First-principles data

Br3 Cl1 Fr4 (Pm-3m, cubic), substitutional Se on the Br site, on 1 of 12 sublattice sites by DFT-HSE06 (remark: doubtful) -> largest spin moment on one atom 0.869 μB
Ag4 Al5 (P-1, triclinic) by HSE12 -> calculated band gap 0.00 eV
rock-salt AmP(001), 11.3-Å-thick slab by PBEsol+D4 -> density of states within about 0.2 eV of the Fermi level 1.506 states/eV per atom, spin polarisation near the Fermi level 98.98 %, largest spin moment on one atom 5.804 μB
U2RhC2 (I4/mmm), (001) surface, 6.2 Å film by mBEEF (remark: doubtful: it includes the strain energy of another functional's geometry) -> surface energy 1.83 J/m2
Au1 P1 Sr1 (P-6m2, hexagonal) by MACE-MPA-0 (machine-learned potential) -> lowest optical phonon at the zone centre (negative if imaginary) 45.73 cm⁻¹
Ba1 Sn2 Te3(010) (P-1, triclinic), 14.0-Å-thick slab by DFT-PBEsol -> surface energy 0.29 J/m2
Hf2 Si3 Zr4 (Amm2, orthorhombic) by DFT-r2SCAN -> formation energy -0.79 eV/atom
C1 Nb1 Ru1 Zr1(11-20) (P-6m2, hexagonal), 6.2-Å-thick slab by r²SCAN+SOC -> work function 3.47 eV